[a mean-field microkinetic model on RPBE//rev-vdW-DF2 (worse than guessing on published processes)] thermal ALD of TiSi2 on Si/Ti-terminated C54-TiSi2(131) (axes a < b < c) from Ti(CH3CH(CH3)O)4, then SiHCl3, then H2, doses: 10 Pa for 2 s then 100 Pa for 10 s then 100 Pa for 10 s, with 5 s purges (remark: this model missed its lab check; growth from the precursor alone may be false; the model has no sink for the precursor's carbon, so any that stays limits growth; some by-products' volatility is assumed; saturation is unsure, as dense layers rebuild the surface; no growth of TiSi2, with solid SiO2 favoured; that may be false, as this functional puts deposition too far uphill): net Si growth per cycle (100 °C) = 0.010 atoms/nm², net Ti growth per cycle (100 °C) = 0.00 atoms/nm²